* cobalt nickel silicide Co3NiSi8 in P-1, no. 2, As-for-Si substitution (next to 2 Co and 2 Ni), on 1 of 24 sublattice sites: PBEsol unit-cell parameter a 3.771 Å, b-axis length 6.540 Å, unit-cell edge length c 6.529 Å, avg. dopant–NN distance (4 neighbors) 2.319 Å, ΔV/V (per-atom volumes) 0.737 %